Crystal; Space group; System; Functional; Remark; Result
Cd2SSe; P3m1; -1% biaxial strain in the (0001) plane; GGA-PBEsol; -; mean electron effective mass 0.07 electron masses
Mo₃Te₈W; Imm2; +2% (010) biaxial strain; rev-vdW-DF2; -; theoretical band gap 0.62 eV
Ga2Pb; P-3m1; on the lattice of Al2Pb; PBEsol+D3(BJ); -; "density of states within about 0.2 eV of the Fermi level 0.435 states/eV per atom; mean Fermi velocity 13.45 10⁵ m/s"
FeO₃Sb; R3c; -; r²SCAN; -; largest spin moment on one atom 3.964 μB
Bi₂S₄Zn; -; 2D slab; WC; -; electron affinity 4.89 eV
Mo₂Nb₂Se₃Te₅; P3m1; -; rev-vdW-DF2; doubtful; density of states within about 0.4 eV of the Fermi level 0.483 states/eV per atom
C₃Hf₈N₃; Cm; Cm chemical order, 50% hetero-pairs; SevenNet-0 (machine-learned potential); -; volume 13.9 Å³ per atom
wurtzite beryllium sulfide; P6₃mc; -; GGA-PBE; -; "elastic constant C33 213.5 GPa; elastic constant C44 55.18 GPa"
L21 MnNi₂Si; -; -; AM05; -; net magnetic moment 0.94 μB per atom
Au₃Co₃Sn₂; R3m; 6 GPa; DFT-LDA; -; change in volume -4.135 %
CdCuO2; P3m1; +0.8% uniaxial strain along [0001]; GGA-PBEsol; -; "spin polarisation near the Fermi level -30.24 %; energy relative to the unstrained cell 0.316 meV/atom; uniaxial stress, positive in tension 0.814 GPa"
Ru3PtNi3Ge4; P3m1; -1.5% biaxial strain in the (0001) plane; GGA-PBEsol; -; volume 13.5 Å³ per atom